Within r²SCAN, YNi₂In₂ in P4/nmm is found to have an imaginary part of the interband dielectric function at 3 eV of 8.9 and an imaginary part of the interband dielectric function at 5 eV of 7.7.
TiCoNiRh in Pmmm was studied in r²SCAN, where its unscreened free-electron (Drude) plasma energy equals 4.34 eV, its smallest principal value of unscreened ħω_p equals 4.06 eV, its lowest plasmon frequency equals 10.50 eV, its solar absorptance αs (opaque) equals 38 %, its visible light transmittance of a 10 nm film equals 8 % and its width of the energy range where the principal components of Re ε differ in sign equals 0.00 eV.